Relaxed structures from a DFT study of a vacancy of Ge next to a vacancy of Ge in SiGe (F-43m)

They can include metastable forms and reference structures, such as a clean host or a free molecule. Learned potentials proposed many of the starting structures, and made any amorphous part.

A periodic cell (Ge106Si108, charge -2), relaxed in HSE06:
214
Lattice="-0.0001 0 -16.6403 16.6402 0 0.0001 0 -16.6402 0" pbc="T T T"
Ge 0.019 -16.636 -16.592
Ge 11.131 -16.634 -16.619
Ge 8.342 -13.89 -16.629
Ge 13.895 -13.839 -16.628
Ge 0.106 -11.02 -16.6
Ge 2.799 -8.391 -16.614
Ge 13.868 -8.338 -16.588
Ge 11.109 -5.53 -16.63
Ge 13.9 -2.78 -16.589
Ge 5.537 -0.034 -16.635
Ge 2.737 -2.919 -16.511
Ge 16.626 -5.798 -16.384
Si 4.284 -12.54 -15.38
Si 6.95 -15.29 -15.251
Si 15.287 -12.397 -15.29
Si 7.028 -9.737 -15.325
Si 12.435 -9.712 -15.275
Si 4.229 -6.979 -15.294
Si 9.707 -6.917 -15.266
Si 6.933 -4.149 -15.262
Si 1.402 -15.19 -15.228
Si 12.533 -15.239 -15.235
Si 9.74 -12.505 -15.236
Si 12.508 -4.169 -15.22
Si 4.131 -1.415 -15.235
Si 9.736 -1.387 -15.247
Si 15.304 -1.405 -15.191
Si 1.342 -9.564 -15.089
Si 1.397 -4.399 -15.025
Si 15.211 -7.267 -14.874
Ge 2.963 -11.069 -14.13
Ge 5.693 -8.329 -13.973
Ge 2.754 -16.631 -13.86
Ge 8.36 -16.635 -13.855
Ge 5.569 -13.886 -13.887
Ge 0.055 -13.696 -13.853
Ge 8.349 -11.107 -13.872
Ge 13.992 -10.916 -13.901
Ge 11.083 -8.297 -13.87
Ge 8.338 -5.512 -13.873
Ge 5.528 -2.79 -13.857
Ge 13.939 -16.586 -13.823
Ge 11.203 -13.81 -13.834
Ge 13.864 -5.559 -13.802
Ge -0.001 -2.855 -13.784
Ge 11.134 -2.746 -13.846
Ge 2.852 -5.893 -13.648
Si 15.34 -9.034 -13.001
Si 4.232 -9.652 -12.668
Si 1.469 -12.11 -12.617
Si 4.095 -15.183 -12.492
Si 9.751 -15.201 -12.478
Si 15.339 -15.133 -12.459
Si 6.912 -12.458 -12.496
Si 12.623 -12.344 -12.472
Si 9.713 -9.694 -12.484
Si 6.96 -6.917 -12.506
Si 4.15 -4.214 -12.467
Si 9.697 -4.103 -12.477
Si 1.387 -1.397 -12.464
Si 6.906 -1.353 -12.479
Si 12.518 -1.337 -12.458
Si 12.404 -6.875 -12.445
Si 15.272 -4.233 -12.362
Si 0.767 -9.772 -12.005
Ge 2.621 -7.973 -11.918
Ge 0.156 -5.766 -11.273
Ge 2.681 -13.705 -11.16
Ge 13.897 -8.237 -11.172
Ge 0.015 -16.608 -11.089
Ge 5.495 -16.593 -11.106
Ge 11.159 -16.555 -11.077
Ge 8.317 -13.836 -11.108
Ge 11.129 -11.055 -11.1
Ge 5.503 -11.035 -11.145
Ge 8.322 -8.305 -11.1
Ge 5.539 -5.576 -11.092
Ge 11.039 -5.493 -11.064
Ge 2.748 -2.815 -11.08
Ge 13.87 -2.764 -11.082
Ge 8.303 -2.728 -11.087
Ge 14.075 -13.64 -11.039
Si 3.947 -7 -9.934
Si 12.544 -9.667 -9.75
Si 15.259 -6.857 -9.758
Si 1.275 -4.216 -9.782
Si 1.382 -15.18 -9.724
Si 6.914 -15.227 -9.726
Si 12.59 -15.122 -9.711
Si 9.72 -12.452 -9.729
Si 4.115 -12.427 -9.745
Si 0.558 -10.321 -9.71
Si 6.903 -9.689 -9.742
Si 9.69 -6.919 -9.692
Si 6.925 -4.164 -9.706
Si 12.466 -4.132 -9.688
Si 4.137 -1.389 -9.725
Si 15.251 -1.36 -9.705
Si 9.728 -1.334 -9.709
Si 15.507 -12.198 -9.538
Ge 5.398 -8.323 -8.454
Ge 5.514 -13.829 -8.353
Ge 2.569 -11.119 -8.441
Ge 8.312 -11.068 -8.351
Ge 16.488 -8.4 -8.369
Ge 2.699 -5.585 -8.415
Ge 2.761 -16.613 -8.346
Ge 8.299 -16.624 -8.332
Ge 13.868 -16.614 -8.315
Ge 11.098 -13.842 -8.329
Ge 13.845 -11.048 -8.259
Ge 11.128 -8.3 -8.346
Ge 8.289 -5.551 -8.304
Ge 13.86 -5.539 -8.324
Ge -0.002 -2.773 -8.343
Ge 5.518 -2.784 -8.332
Ge 11.072 -2.757 -8.307
Ge 0.001 -13.875 -8.245
Si 9.705 -15.246 -6.953
Si 6.921 -12.463 -6.97
Si 4.019 -9.716 -7.048
Si 9.718 -9.69 -6.97
Si 1.337 -7.01 -7.024
Si 6.83 -6.952 -7.001
Si 4.108 -4.21 -6.991
Si 1.374 -1.38 -6.952
Si 15.245 -15.274 -6.887
Si 4.158 -15.246 -6.949
Si 1.391 -12.515 -6.872
Si 12.468 -12.472 -6.922
Si 12.479 -6.911 -6.922
Si 9.689 -4.159 -6.919
Si 15.244 -4.147 -6.943
Si 6.919 -1.396 -6.948
Si 12.477 -1.374 -6.928
Si 15.178 -9.667 -6.839
Ge 8.312 -13.856 -5.574
Ge 5.475 -11.084 -5.637
Ge 11.092 -11.073 -5.551
Ge 2.726 -8.328 -5.576
Ge 8.284 -8.313 -5.611
Ge 5.499 -5.556 -5.567
Ge 16.627 -5.581 -5.593
Ge 2.751 -2.801 -5.578
Ge 5.538 -0.006 -5.562
Ge 11.086 -16.632 -5.546
Ge 2.787 -13.903 -5.504
Ge 13.86 -13.86 -5.529
Ge 16.62 -11.092 -5.53
Ge 13.826 -8.278 -5.475
Ge 11.091 -5.537 -5.532
Ge 8.301 -2.771 -5.54
Ge 13.871 -2.771 -5.533
Ge 0.002 -0.037 -5.506
Si 6.942 -15.263 -4.182
Si 4.175 -12.486 -4.17
Si 9.715 -12.481 -4.188
Si 6.898 -9.712 -4.233
Si 4.12 -6.948 -4.172
Si 9.687 -6.939 -4.183
Si 1.371 -4.196 -4.17
Si 6.906 -4.175 -4.173
Si 4.149 -1.419 -4.186
Si 9.707 -1.39 -4.157
Si 1.389 -15.296 -4.117
Si 12.482 -15.261 -4.148
Si 15.253 -12.485 -4.134
Si 1.375 -9.711 -4.149
Si 12.47 -9.704 -4.131
Si 15.262 -6.918 -4.128
Si 12.494 -4.16 -4.133
Si 15.264 -1.437 -4.096
Ge 0.014 -13.872 -2.753
Ge 5.565 -13.883 -2.787
Ge 11.094 -13.865 -2.775
Ge 2.79 -11.1 -2.786
Ge 8.316 -11.091 -2.839
Ge 5.543 -8.327 -2.811
Ge 11.092 -8.311 -2.768
Ge 8.318 -5.545 -2.79
Ge 5.527 -2.788 -2.772
Ge 11.104 -2.766 -2.759
Ge 8.323 -0.002 -2.772
Ge 13.88 -0.004 -2.751
Ge 13.877 -11.084 -2.747
Ge 0.001 -8.32 -2.745
Ge 2.738 -5.571 -2.748
Ge 13.89 -5.539 -2.722
Ge 16.637 -2.869 -2.685
Ge 2.769 -0.083 -2.742
Si 4.169 -15.295 -1.412
Si 9.728 -15.267 -1.38
Si 15.271 -15.257 -1.361
Si 1.401 -12.464 -1.384
Si 6.994 -12.505 -1.431
Si 12.484 -12.483 -1.384
Si 4.187 -9.719 -1.406
Si 9.705 -9.713 -1.427
Si 6.936 -6.941 -1.419
Si 12.498 -6.933 -1.358
Si 4.141 -4.179 -1.374
Si 9.711 -4.162 -1.389
Si 6.931 -1.399 -1.393
Si 12.51 -1.401 -1.359
Si 15.274 -9.713 -1.345
Si 1.398 -6.985 -1.316
Si 1.392 -1.469 -1.296
Si 15.29 -4.285 -1.217
Ge 5.631 -11.107 -0.08
Ge 2.802 -13.886 -0.046
Ge 11.067 -11.11 -0.016
Ge 8.356 -8.31 -0.048
Ge 5.566 -5.547 -0.022
Ge 8.333 -2.766 0.001

A periodic cell (Ge106Si108), relaxed in HSE06:
214
Lattice="-0.0001 0 -16.6403 16.6402 0 0.0001 0 -16.6402 0" pbc="T T T"
Ge 0.02 -16.63 -16.599
Ge 11.125 -16.636 -16.624
Ge 8.341 -13.888 -16.629
Ge 13.852 -8.341 -16.603
Ge 11.103 -5.53 -16.637
Ge 13.898 -2.774 -16.597
Ge 5.54 -0.03 -16.635
Ge 2.746 -2.906 -16.522
Ge 16.624 -5.778 -16.404
Si 4.283 -12.537 -15.381
Si 6.949 -15.286 -15.253
Si 15.263 -12.426 -15.283
Si 1.474 -9.728 -15.301
Si 7.026 -9.732 -15.32
Si 12.429 -9.715 -15.283
Si 4.228 -6.954 -15.27
Si 9.706 -6.915 -15.267
Si 6.938 -4.144 -15.262
Si 1.401 -15.192 -15.226
Si 12.523 -15.244 -15.238
Si 9.735 -12.504 -15.236
Si 12.502 -4.165 -15.237
Si 4.136 -1.411 -15.237
Si 9.733 -1.386 -15.25
Si 15.297 -1.392 -15.205
Si 1.4 -4.382 -15.049
Si 15.214 -7.265 -14.915
Ge 2.98 -11.095 -14.053
Ge 5.694 -8.316 -13.969
Ge 2.761 -16.627 -13.863
Ge 8.359 -16.633 -13.856
Ge 5.569 -13.884 -13.882
Ge 0.051 -13.703 -13.851
Ge 8.347 -11.105 -13.871
Ge 13.977 -10.931 -13.912
Ge 11.079 -8.303 -13.877
Ge 8.34 -5.51 -13.875
Ge 5.536 -2.784 -13.862
Ge 11.133 -2.748 -13.85
Ge 13.937 -16.582 -13.827
Ge 11.198 -13.812 -13.837
Ge 13.85 -5.579 -13.833
Ge 0.02 -2.825 -13.816
Ge 2.829 -5.862 -13.637
Si 15.361 -9.078 -13.028
Si 1.45 -12.13 -12.579
Si 4.238 -9.624 -12.649
Si 4.099 -15.184 -12.489
Si 9.75 -15.201 -12.48
Si 15.333 -15.135 -12.456
Si 6.91 -12.452 -12.495
Si 12.617 -12.353 -12.47
Si 9.712 -9.695 -12.485
Si 6.965 -6.912 -12.502
Si 12.404 -6.886 -12.457
Si 4.162 -4.208 -12.469
Si 9.701 -4.106 -12.481
Si 1.39 -1.384 -12.465
Si 6.911 -1.353 -12.479
Si 12.517 -1.336 -12.469
Si 15.242 -4.191 -12.45
Si 0.757 -9.82 -11.92
Ge 2.606 -7.98 -11.869
Ge 13.902 -8.263 -11.205
Ge 0.018 -16.602 -11.09
Ge 5.507 -16.587 -11.106
Ge 11.158 -16.558 -11.077
Ge 8.318 -13.833 -11.107
Ge 2.689 -13.716 -11.144
Ge 11.125 -11.061 -11.105
Ge 5.502 -11.031 -11.132
Ge 8.324 -8.306 -11.102
Ge 5.542 -5.574 -11.091
Ge 16.636 -5.561 -11.066
Ge 11.042 -5.501 -11.07
Ge 2.782 -2.783 -11.097
Ge 13.865 -2.759 -11.077
Ge 8.307 -2.731 -11.089
Ge 14.07 -13.645 -11.037
Si 3.964 -7 -9.918
Si 12.549 -9.684 -9.757
Si 1.383 -15.184 -9.716
Si 6.922 -15.225 -9.723
Si 12.588 -15.127 -9.711
Si 9.721 -12.454 -9.728
Si 4.12 -12.431 -9.737
Si 0.55 -10.36 -9.652
Si 6.91 -9.689 -9.739
Si 9.693 -6.923 -9.696
Si 15.23 -6.942 -9.717
Si 1.372 -4.154 -9.718
Si 6.93 -4.164 -9.705
Si 12.466 -4.141 -9.698
Si 4.155 -1.374 -9.717
Si 15.258 -1.358 -9.712
Si 9.73 -1.338 -9.711
Si 15.497 -12.219 -9.519
Ge 2.581 -11.134 -8.421
Ge 8.314 -11.071 -8.351
Ge 5.408 -8.332 -8.445
Ge 11.134 -8.305 -8.356
Ge 2.732 -5.6 -8.383
Ge 2.769 -16.608 -8.342
Ge 8.304 -16.626 -8.332
Ge 13.867 -16.62 -8.317
Ge 5.522 -13.831 -8.349
Ge 11.096 -13.847 -8.329
Ge 13.841 -11.056 -8.252
Ge 16.512 -8.427 -8.331
Ge 8.294 -5.553 -8.307
Ge 13.856 -5.534 -8.322
Ge 5.528 -2.781 -8.33
Ge 11.076 -2.76 -8.31
Ge 16.631 -2.754 -8.325
Ge 0.003 -13.888 -8.234
Si 9.705 -15.248 -6.952
Si 6.925 -12.464 -6.966
Si 4.025 -9.719 -7.041
Si 9.72 -9.693 -6.975
Si 1.343 -7.008 -7.005
Si 6.837 -6.951 -7.001
Si 4.127 -4.201 -6.976
Si 15.243 -15.283 -6.885
Si 4.164 -15.243 -6.944
Si 1.391 -12.526 -6.862
Si 12.46 -12.478 -6.919
Si 12.476 -6.921 -6.924
Si 9.691 -4.16 -6.923
Si 15.251 -4.154 -6.942
Si 1.387 -1.371 -6.943
Si 6.925 -1.394 -6.946
Si 12.477 -1.378 -6.932
Si 15.167 -9.68 -6.824
Ge 8.313 -13.858 -5.573
Ge 5.479 -11.086 -5.633
Ge 11.084 -11.077 -5.552
Ge 2.735 -8.331 -5.571
Ge 8.288 -8.315 -5.614
Ge 5.512 -5.556 -5.562
Ge 16.63 -5.58 -5.585
Ge 2.758 -2.796 -5.574
Ge 5.543 -0.005 -5.56
Ge 11.086 -16.634 -5.548
Ge 2.791 -13.906 -5.497
Ge 13.856 -13.867 -5.532
Ge 16.62 -11.101 -5.527
Ge 13.82 -8.281 -5.471
Ge 11.09 -5.537 -5.537
Ge 8.306 -2.771 -5.543
Ge 13.869 -2.773 -5.538
Ge -0.001 -0.038 -5.502
Si 6.943 -15.262 -4.18
Si 12.479 -15.263 -4.151
Si 4.178 -12.486 -4.166
Si 9.71 -12.483 -4.186
Si 1.374 -9.712 -4.155
Si 6.901 -9.713 -4.233
Si 4.124 -6.944 -4.173
Si 9.685 -6.94 -4.185
Si 1.372 -4.186 -4.172
Si 6.913 -4.171 -4.172
Si 4.154 -1.413 -4.182
Si 9.708 -1.389 -4.159
Si 1.393 -15.299 -4.117
Si 15.247 -12.491 -4.139
Si 12.456 -9.706 -4.136
Si 15.255 -6.915 -4.131
Si 12.492 -4.161 -4.139
Si 15.262 -1.44 -4.1
Ge 0.005 -13.881 -2.762
Ge 5.566 -13.882 -2.784
Ge 11.09 -13.869 -2.778
Ge 2.786 -11.095 -2.789
Ge 8.313 -11.091 -2.835
Ge 13.86 -11.093 -2.763
Ge 5.549 -8.319 -2.814
Ge 11.084 -8.312 -2.769
Ge 16.638 -8.321 -2.76
Ge 2.746 -5.557 -2.761
Ge 8.318 -5.544 -2.79
Ge 5.533 -2.784 -2.775
Ge 11.103 -2.767 -2.765
Ge 8.324 -0.001 -2.774
Ge 13.876 -0.008 -2.758
Ge 13.884 -5.537 -2.726
Ge 16.639 -2.863 -2.688
Ge 2.772 -0.079 -2.739
Si 4.172 -15.292 -1.41
Si 9.724 -15.266 -1.382
Si 15.266 -15.263 -1.367
Si 1.41 -12.483 -1.403
Si 6.99 -12.504 -1.428
Si 12.476 -12.486 -1.387
Si 4.195 -9.723 -1.416
Si 9.699 -9.713 -1.426
Si 15.246 -9.7 -1.379
Si 6.935 -6.938 -1.413
Si 12.488 -6.929 -1.368
Si 4.145 -4.172 -1.378
Si 9.709 -4.159 -1.393
Si 6.933 -1.395 -1.394
Si 12.504 -1.399 -1.365
Si 1.381 -6.959 -1.347
Si 1.391 -1.463 -1.3
Si 15.282 -4.275 -1.23
Ge 5.628 -11.099 -0.072
Ge 2.799 -13.886 -0.04
Ge 13.881 -13.853 0.001
Ge 0.028 -11.072 -0.022
Ge 11.06 -11.113 -0.021
Ge 2.827 -8.317 -0.021
Ge 8.353 -8.307 -0.046
Ge 5.565 -5.536 -0.019
Ge 8.334 -2.764 -0.002

A periodic cell (Ge106Si108, charge -1, net moment 1 μB), relaxed in HSE06:
214
Lattice="-0.0001 0 -16.6403 16.6402 0 0.0001 0 -16.6402 0" pbc="T T T"
Ge 0.022 -16.633 -16.602
Ge 11.129 -16.636 -16.625
Ge 8.342 -13.89 -16.633
Ge 13.891 -13.845 -16.635
Ge 0.098 -11.026 -16.604
Ge 2.79 -8.387 -16.61
Ge 13.866 -8.346 -16.599
Ge 11.106 -5.534 -16.637
Ge 13.9 -2.78 -16.598
Ge 5.54 -0.032 -16.638
Ge 2.745 -2.912 -16.525
Ge 16.625 -5.795 -16.398
Si 4.284 -12.537 -15.379
Si 6.95 -15.288 -15.254
Si 15.284 -12.407 -15.296
Si 7.02 -9.735 -15.323
Si 12.433 -9.715 -15.282
Si 4.218 -6.976 -15.29
Si 9.706 -6.919 -15.27
Si 6.935 -4.15 -15.266
Si 9.735 -1.387 -15.252
Si 1.403 -15.191 -15.233
Si 12.529 -15.24 -15.241
Si 9.736 -12.505 -15.239
Si 12.502 -4.167 -15.234
Si 4.135 -1.413 -15.24
Si 15.298 -1.395 -15.207
Si 1.339 -9.577 -15.092
Si 1.4 -4.389 -15.05
Si 15.219 -7.276 -14.894
Ge 2.957 -11.071 -14.124
Ge 5.685 -8.32 -13.97
Ge 2.76 -16.628 -13.867
Ge 8.361 -16.635 -13.859
Ge 5.57 -13.885 -13.888
Ge 0.053 -13.702 -13.858
Ge 8.345 -11.105 -13.874
Ge 13.985 -10.928 -13.913
Ge 11.08 -8.302 -13.877
Ge 8.338 -5.513 -13.877
Ge 5.535 -2.786 -13.864
Ge 11.132 -2.749 -13.852
Ge 13.938 -16.584 -13.83
Ge 11.2 -13.81 -13.839
Ge 13.848 -5.584 -13.833
Ge 0.018 -2.832 -13.817
Ge 2.838 -5.87 -13.651
Si 15.34 -9.056 -13.017
Si 4.215 -9.638 -12.67
Si 1.466 -12.124 -12.617
Si 4.099 -15.184 -12.494
Si 9.75 -15.2 -12.482
Si 15.336 -15.135 -12.464
Si 6.906 -12.452 -12.498
Si 12.62 -12.349 -12.475
Si 9.712 -9.697 -12.487
Si 6.962 -6.917 -12.507
Si 4.161 -4.213 -12.475
Si 9.696 -4.104 -12.482
Si 1.39 -1.387 -12.469
Si 6.91 -1.353 -12.482
Si 12.516 -1.336 -12.47
Si 12.397 -6.88 -12.45
Si 15.238 -4.195 -12.447
Si 0.755 -9.792 -12.006
Ge 2.593 -7.966 -11.892
Ge 2.684 -13.71 -11.16
Ge 13.881 -8.269 -11.198
Ge 0.018 -16.603 -11.093
Ge 5.504 -16.589 -11.11
Ge 11.158 -16.556 -11.08
Ge 8.315 -13.833 -11.111
Ge 11.125 -11.062 -11.105
Ge 5.493 -11.026 -11.144
Ge 8.322 -8.308 -11.103
Ge 0 -5.581 -11.085
Ge 5.542 -5.576 -11.094
Ge 11.033 -5.498 -11.07
Ge 2.779 -2.791 -11.1
Ge 13.865 -2.759 -11.079
Ge 8.304 -2.729 -11.09
Ge 14.074 -13.644 -11.044
Si 3.962 -7.006 -9.929
Si 1.385 -15.181 -9.724
Si 6.92 -15.226 -9.727
Si 12.591 -15.126 -9.715
Si 9.72 -12.456 -9.73
Si 4.117 -12.432 -9.746
Si 0.565 -10.342 -9.712
Si 6.906 -9.692 -9.744
Si 12.537 -9.68 -9.749
Si 9.689 -6.923 -9.694
Si 15.221 -6.943 -9.724
Si 1.363 -4.164 -9.726
Si 6.929 -4.166 -9.708
Si 12.465 -4.142 -9.699
Si 4.152 -1.379 -9.722
Si 15.259 -1.359 -9.713
Si 9.731 -1.338 -9.714
Si 15.507 -12.209 -9.541
Ge 5.519 -13.831 -8.355
Ge 2.575 -11.128 -8.439
Ge 8.313 -11.072 -8.353
Ge 16.516 -8.432 -8.351
Ge 5.407 -8.33 -8.448
Ge 2.732 -5.604 -8.391
Ge 2.767 -16.61 -8.347
Ge 8.303 -16.626 -8.335
Ge 13.869 -16.619 -8.319
Ge 11.099 -13.847 -8.332
Ge 13.848 -11.056 -8.262
Ge 11.126 -8.306 -8.349
Ge 8.291 -5.554 -8.307
Ge 13.856 -5.536 -8.322
Ge 5.526 -2.784 -8.333
Ge 11.077 -2.76 -8.311
Ge 16.633 -2.758 -8.328
Ge 0.003 -13.881 -8.245
Si 9.707 -15.249 -6.955
Si 6.923 -12.465 -6.97
Si 4.022 -9.721 -7.049
Si 9.716 -9.695 -6.97
Si 1.342 -7.013 -7.014
Si 6.835 -6.954 -7
Si 4.124 -4.205 -6.98
Si 15.247 -15.279 -6.89
Si 4.162 -15.244 -6.949
Si 1.393 -12.521 -6.873
Si 12.468 -12.476 -6.924
Si 12.477 -6.922 -6.922
Si 9.692 -4.162 -6.924
Si 15.251 -4.156 -6.942
Si 1.386 -1.374 -6.945
Si 6.924 -1.396 -6.949
Si 12.479 -1.378 -6.933
Si 15.176 -9.681 -6.834
Ge 8.314 -13.858 -5.576
Ge 5.478 -11.087 -5.637
Ge 11.092 -11.077 -5.554
Ge 2.732 -8.335 -5.574
Ge 8.285 -8.317 -5.61
Ge 5.508 -5.56 -5.561
Ge 16.631 -5.586 -5.588
Ge 2.757 -2.802 -5.574
Ge 5.542 -0.006 -5.563
Ge 11.088 -16.635 -5.55
Ge 2.79 -13.904 -5.504
Ge 13.861 -13.865 -5.533
Ge 16.623 -11.1 -5.528
Ge 13.828 -8.284 -5.475
Ge 11.091 -5.539 -5.536
Ge 8.306 -2.773 -5.544
Ge 13.871 -2.774 -5.538
Ge 0.002 -0.036 -5.505
Si 6.943 -15.263 -4.183
Si 12.483 -15.264 -4.152
Si 4.177 -12.486 -4.169
Si 9.715 -12.484 -4.19
Si 1.376 -9.715 -4.15
Si 6.896 -9.714 -4.231
Si 4.123 -6.95 -4.172
Si 9.687 -6.943 -4.184
Si 1.374 -4.197 -4.17
Si 6.913 -4.175 -4.173
Si 4.154 -1.417 -4.185
Si 9.709 -1.391 -4.16
Si 1.392 -15.295 -4.118
Si 15.252 -12.491 -4.137
Si 12.467 -9.708 -4.133
Si 15.261 -6.922 -4.129
Si 12.495 -4.163 -4.138
Si 15.265 -1.44 -4.101
Ge 0.014 -13.872 -2.755
Ge 5.566 -13.884 -2.788
Ge 11.094 -13.868 -2.779
Ge 2.791 -11.1 -2.785
Ge 8.316 -11.093 -2.84
Ge 13.875 -11.09 -2.752
Ge 5.541 -8.329 -2.808
Ge 11.091 -8.315 -2.769
Ge 2.741 -5.572 -2.751
Ge 8.318 -5.548 -2.79
Ge 5.532 -2.788 -2.776
Ge 11.105 -2.769 -2.765
Ge 8.325 -0.003 -2.776
Ge 13.88 -0.007 -2.758
Ge 0.001 -8.325 -2.749
Ge 13.889 -5.542 -2.727
Ge -0.001 -2.869 -2.689
Ge 2.772 -0.08 -2.744
Si 4.171 -15.293 -1.413
Si 9.727 -15.268 -1.384
Si 15.27 -15.259 -1.368
Si 1.402 -12.465 -1.385
Si 6.993 -12.506 -1.432
Si 12.482 -12.486 -1.388
Si 4.183 -9.719 -1.401
Si 9.701 -9.715 -1.428
Si 15.273 -9.718 -1.353
Si 6.933 -6.942 -1.417
Si 12.497 -6.935 -1.363
Si 4.144 -4.179 -1.381
Si 9.711 -4.163 -1.394
Si 6.934 -1.399 -1.396
Si 12.509 -1.401 -1.366
Si 1.397 -6.986 -1.323
Si 1.392 -1.467 -1.304
Si 15.288 -4.284 -1.226
Ge 5.629 -11.106 -0.08
Ge 2.803 -13.884 -0.046
Ge 11.063 -11.113 -0.022
Ge 8.352 -8.311 -0.047
Ge 5.562 -5.545 -0.02
Ge 8.334 -2.767 -0.003
